Computed values

hydroxylated (-111) face of monoclinic-phase HfO2 bearing 2.3 terminal and 2.3 bridging OH groups per square nanometer, surface Hf atom (bonded to 6 O, and to F of the adsorbate; 1.9 Å below the adsorbate-free surface's top heavy atom; one of 2 alike) beside intact adsorbed octafluorocyclobutane, surface concentration Γ = 0.76 nm⁻² by PBEsol ΔSCF on r2SCAN+rVV10 geometries (remark: its lab check passed, but had no case like this; less sure for a transition metal in a compound) -> Hf 4f7/2 CLS relative to the substrate component 0.19 eV